| Formula | System | Method | Remark | Solution energy (taking up wurtzite BeO and giving off rutile TiO2) [eV per Be] | Magnitude of the dopant-induced change in the vacuum potential step across the slab [eV] |
|---|---|---|---|---|---|
| free-standing (101)-oriented anatase TiO₂ film (I41/amd, 6 cation layers thick) | 2×1 cell, bare, doped with 1 Be for Ti and 1 O vacancy per 39 Å² cell, dopants in the middle layers | r2SCAN+rVV10 | not checked against measurements | 2.397 | 0.19 |